Computed values

At the DFT-r2SCAN level, Cu10Mn3S8 (Cc) shows a volume of 16.5 Å³/atom.

At the r2SCAN+rVV10 level, Ba₃PbTe₄ (Pmmm) shows a bulk modulus of 35 GPa.

At the r2SCAN+rVV10 level, FeGaN2 (I-42d) shows a net magnetic moment of 0.00 μB/atom.

According to r2SCAN+rVV10, Sr3Ca3SnGeS8 (R3m) has a shear modulus of 29 GPa and a Young's modulus of 73 GPa.

At the HSE06+D3 level, SbTeI (R3̄) shows a computed least direct gap of 1.30 eV, a density of 5.50 g/cm³ and an energy above competing phases of 70 meV/atom. When SbTeI (Pnma) is measured, the density is 5.96 g/cm³ (298 K, X-ray).

According to DFT-r2SCAN, the (112̄0) face of 4H-SiC has an ionization energy of 5.60 eV. Experiment gives SiC (phase not stated) an ionisation energy of 6.5 eV (approximate value).

According to r2SCAN+U+rVV10, Mg₃NiO₄ (Pm3̄m) has a bulk modulus of 178 GPa.

At the DFT-r2SCAN level, Li₅Mn₃As₄ (P4̄3m) shows a largest atomic moment of 4.10 μB, a magnetisation of 0.00 T, a size of the spin polarisation at Fermi level of 0.00 % and a lead of parallel spins over the best other order of -10 meV per magnetic atom.